First-principles data

* hexagonal La$_2$O$_3$, zirconium replacing lanthanum next to silicon replacing lanthanum, charge +1, spin 1/2, about Cs symmetry, nucleus: La with 7 O at 2.37 to 2.65 Å, 3.6 Å from the atom with the most spin, mean of 2 alike: PBEsol on HSE06 geometries (remark: hardly checked against measurements for such a metal; this charge is never the stable one; the isotropic part lacks core polarization) isotropic ¹³⁹La hyperfine coupling a 8.16 MHz, axial ¹³⁹La hyperfine coupling b (A∥ = a + 2b) 4.65 MHz